First-principles data

compound; space group; case; theory; remark; result
a single Mo adatom on Ru(0001) with Si in a quarter of its top layer; -; -; RPBE; "the same calculation in r2SCAN+rVV10 missed its lab check on metal adatoms; the added element's arrangement is assumed"; adatom adsorption energy, E_ads = E(slab+atom) − E(slab) − E(atom) -4.547 eV
gaseous AcOH; -; name: acetic acid; r²SCAN-D4//ωB97X-D3(BJ); -; adiabatic IP 10.22 eV
a-In2O3; -; "O atom (neighbours In at 2.18 Å (which has 5 O), In at 2.19 Å (5 O), In at 2.21 Å (5 O), In at 2.24 Å (6 O); 2.32 Å from the defect) at interstitial H (charge -1; as H on metal; nearest metals In at 1.7 Å, In at 2.0 Å, In at 3.0 Å, In at 3.1 Å and In at 3.1 Å)"; r2SCAN; "such values missed their lab check; a learned potential made the glass; usually not the lowest form at this charge; includes a lasting rearrangement of the glass"; "¹⁷O NMR quadrupolar coupling parameter C_Q -1.53 MHz; η_Q 0.73"
substitutional N at the O site in amorphous InGaZnO4 quenched at 3 K/ps; -; in place of an O atom that had three Ga neighbors at 1.89, 1.89 and 1.92 Å, Fermi level at the bottom of the conduction band, with 1/2 N2 and 1/2 O2 as references; HISS; "a learned potential made the glass; not checked against measurements, and a related check on crystals missed; one site in one model"; energy of formation for charge state -1 3.45 eV
α-cristobalite SiO2(101) surface with a single-silanol density of 4.9 nm⁻²; -; "reaction O-GaMe2* + H2O + H2O → O-GaMe(OH)* + CH4 + H2O (co-reactant's ligand exchange; following O-H* + GaMe3 → O-GaMe2* + CH4; the grafted Ga is bonded to one O and one OH of the surface), 1.63 nm² surface cell"; r²SCAN+rVV10; -; length of the newly formed Ga-O bond in the product 1.82 angstrom
beta-Si3N4; P6_3/m; interstitial Sn (Sn_i) diffusion, path: the lowest for long-range travel along one line, charge +2; HSE06; not checked against measurements; "ΔP_min, lowest principal value of the transition-state elastic dipole tensor less the orientational average of the ground-state one (P > 0 for expansion) -0.2 eV; middle eigenvalue of ΔP = P_saddle − ⟨P_ground state⟩, with ⟨ ⟩ the average over orientations (positive for lattice expansion) 0.6 eV; largest principal value of the saddle-point elastic dipole tensor relative to the orientationally averaged ground-state dipole tensor (positive for lattice expansion) 0.6 eV"
the gas-phase dissociative ionization e⁻ + HF → F⁺ + H + 2 e⁻; -; -; CCSD(T)//ωB97X-D3(BJ); not checked against measurements; thermochemical threshold E_th(0 K) 23.13 eV
bare W(110); -; "bis(ethylcyclopentadienyl)ruthenium adsorbed on a full inhibitor layer of ethanol (bound by EtOH → C2H5O* + ½ H2; 6.7 per nm²), less one molecule per cell,, 1.48 nm² cell"; transition-state theory on r²SCAN+rVV10; "not checked against measurements; the reference layer relaxed to a lower form; with estimated vibrations"; log10[k_des,mol (s⁻¹)] at 150 °C 12.3